Computed values

With r²SCAN with HSE06 band edges, we obtain for H on O's site in HfO2 in P42/nmc (remark: the carriers may be the host's own; the host's gap may be too narrow; the carriers probably lie mostly on the host's atoms; this method missed its lab check) an ε(3+/+) − Ev of 3.23 eV and an Ec − ε(3+/+) of 3.14 eV.
Calculations on Si on Hf's site in HfZrO4 in P-1 (an ordered alloy) with G₀W₀@r²SCAN + r²SCAN relaxation energies (remark: the host's gap may be too narrow; not converged with the cell's size; not checked against measurements) yield an ε(-/2-) − Ev of 5.09 eV.
With r²SCAN with HSE06 band edges, we obtain for P_i in β-Ga2O3 (remark: a lower state may be missing; an unsure finite-size correction; the host's gap may be too narrow) an ε(5+/3+) − Ev of 2.65 eV, an Ec − ε(5+/3+) of 1.55 eV, an ε(3+/+) − Ev of 3.14 eV and an Ec − ε(3+/+) of 1.06 eV.
Calculations on Pt_i in 4H-SiC (spin-polarized, total moment 1 μB at charge state -1 and 0 μB at charge state -2) with DFT (r2SCAN) (remark: this method missed its lab check) yield an ε(-/2-) − Ev of 2.59 eV and an Ec − ε(-/2-) of 0.02 eV.
Calculations on In on Si's site in GeSi3 in P-4m2 (an ordered alloy, on the 2g site with 2 Si + 2 Ge neighbours at a mean 2.38 Å) with hybrid DFT (HSE06) (remark: may be too deep; this method missed its lab check) yield an ε(0/-) − Ev of 0.16 eV and an Ec − ε(0/-) of 0.76 eV.
Calculations on Se_O in monoclinic ZnGaInO4 in P2/m (cations ordered, O site, first shell of 1 Ga + 3 In with mean distance 2.15 Å, m_tot = 0 μB at q = +6 and 1 μB at q = +5, metastable (not lowest-energy) state at q = +6) with DD-r²SCAN (remark: it has rearranged away from the named sites; the same atoms are lower as another defect; one charge is never the lowest (negative U); an unsure charge correction) yield an ε(6+/5+) − Ev of 1.60 eV and an Ec − ε(6+/5+) of 2.48 eV.
Measurements on Si (Fd-3m) find a defect level above the valence band of 0.16 eV (single crystal, for Ni, donor (0/+), activation enthalpy, p-type, DLTS Arrhenius plot). Calculations on Ni_Si in diamond cubic Si (charge-state-specific ground-state geometry) with DFT (r2SCAN) (remark: the spin is unsure) yield an ε(+/0) − Ev of 0.07 eV, a rate of change with pressure of ET − EV for the (+1/0) level of -9 meV/GPa and a pressure coefficient of EC − ε(+1/0) of -8 meV/GPa.
Calculations on a vacancy of S in free-standing monolayer MoS2 (2H) under 4% biaxial tension with rev-vdW-DF2 (remark: such values missed their lab check) yield an ε(+/0) − Ev of -0.82 eV, an Ec − ε(+/0) of 1.72 eV, an ε(+1/0) vs. vacuum of -6.76 eV, an ε(0/-) − Ev of 1.07 eV, an Ec − ε(0/-) of -0.17 eV and an ε(0/-1) vs. vacuum of -4.87 eV.